DFT results

Sb3Al3N2As4 in No. 156 by DFT-r2SCAN => V/N 23 A^3/atom